tetragonal Sc₄Mg₃ (space group I4/mmm, No. 139) / DFT (r2SCAN) / (ρλ)_max (worst transport axis) 432 ×10⁻¹⁶ Ω m²
monoclinic Y₈RuGa₂ (space group C2/m, No. 12) / DFT (r2SCAN) / mean Bader effective charge Q_B of Y 1.08 e / mean Bader effective charge Q_B of Ru -3.44 e / mean Bader effective charge Q_B of Ga -2.51 e